Calculated properties

| compound | case | theory | remark | shortest edge of the pseudocubic cell [Å] | middle edge of the pseudocubic cell [Å] | longest edge of the pseudocubic cell [Å] |
|---|---|---|---|---|---|---|
| m-phase ZrO2 (P21/c) containing lanthanum at 6.25% and niobium at 6.25% of all cations | epitaxially strained to the (001) plane of the polar phase at 0% biaxial strain, in its own lowest-energy orientation, single Zr28La2Nb2O64 SQS | r2SCAN meta-GGA | not checked against measurements | 5.108 | 5.312 | 5.332 |
| antipolar orthorhombic (Pbca) ZrO2 with Ga on 6.25% of the cation sites and Nb on 6.25% of the cation sites | stress-free, one quasi-random Zr28Ga2Nb2O64 cell | DFT-LDA | not checked against measurements | 4.960 | 5.010 | 5.184 |
| HfO2 in the tetragonal P42/nmc structure with Mg replacing 3.12% of the cations, charge-balanced by vacancies on 1.56% of the O sites | epitaxially strained to the (111) plane of the polar phase at +1% biaxial strain, in its own lowest-energy orientation, single Hf31MgO63 SQS | r²SCAN+rVV10 | not checked against measurements; the tetragonal cell is distorted, and is tetragonal only on average | 5.055 | 5.082 | 5.178 |
| beryllium-doped Hf0.5Zr0.5O2, monoclinic P21/c polymorph, 3.12% cation-site substitution, 1.56% of O sites vacant as compensation | epitaxially strained to the (111) plane of the polar phase at -2% biaxial strain, in its own lowest-energy orientation, single Zr16Hf15BeO63 SQS | DFT-LDA | not checked against measurements; the monoclinic phase is strongly distorted | 5.017 | 5.085 | 5.256 |
| Pca2₁ Hf0.5Zr0.5O2 with 6.25% Sc on cation sites, compensated by vacancies on 1.56% of O sites | epitaxially strained to the (111) plane of the polar phase at +3% biaxial strain, in its own lowest-energy orientation, single Hf15Zr15Sc2O63 SQS | r²SCAN+rVV10 | not checked against measurements | 5.101 | 5.124 | 5.307 |
| tetragonal P42/nmc ZrO2 with Sc and Mo substituting 6.25% and 3.12% of the cations, respectively | cell and ions relaxed to zero stress, single Zr29Sc2MoO64 SQS cell | HSE06 hybrid DFT | not checked against measurements | 5.075 | 5.076 | 5.195 |
| HfO2 (Pca2₁) doped with Ce at 6.25% of the cation sublattice | epitaxially strained to the (001) plane of the polar phase at -3% biaxial strain, in its own lowest-energy orientation, single Hf30Ce2O64 SQS | r2SCAN meta-GGA | not checked against measurements | 4.906 | 5.110 | 5.326 |
| tetragonal (P42/nmc) HfO2 with Al on 12.5% of the cation sites and compensating vacancies on 3.12% of the O sites, with the dopants clustered on neighbouring sites | relaxed lattice, Hf28Al4O62 simulation cell | HSE06 hybrid DFT | not checked against measurements; the tetragonal cell is distorted, and is tetragonal only on average | 5.038 | 5.054 | 5.225 |
| HfO2 in the tetragonal P42/nmc structure with Ba replacing 3.12% of the cations, charge-balanced by vacancies on 1.56% of the O sites | epitaxially strained to the (001) plane of the polar phase at -2% biaxial strain, in its own lowest-energy orientation, single Hf31BaO63 SQS | r²SCAN+rVV10 | not checked against measurements; the tetragonal cell is distorted, and is tetragonal only on average | 4.919 | 5.148 | 5.169 |
| antipolar o-Hf0.5Zr0.5O2 (Pbca) with 6.25% Al cation substitution compensated by 1.56% vacancies on the O sublattice | epitaxially strained to the (111) plane of the polar phase at +3% biaxial strain, in its own lowest-energy orientation, single Hf15Zr15Al2O63 SQS | DFT-LDA | not checked against measurements | 5.022 | 5.062 | 5.222 |
| antipolar o-Hf0.5Zr0.5O2 (Pbca) with 3.12% Mg cation substitution compensated by 1.56% vacancies on the O sublattice | epitaxially strained to the (001) plane of the polar phase at -2% biaxial strain, in its own lowest-energy orientation, single Zr16Hf15MgO63 SQS | r2SCAN meta-GGA | not checked against measurements | 4.948 | 5.153 | 5.255 |
| monoclinic (P21/c) ZrO2 with Er on 6.25% of the cation sites and compensating vacancies on 1.56% of the O sites | clamped to the polar phase's (001) plane at +2% biaxial strain, in its own lowest orientation, one quasi-random Zr30Er2O63 cell | DFT (PBEsol) | not checked against measurements | 5.166 | 5.172 | 5.370 |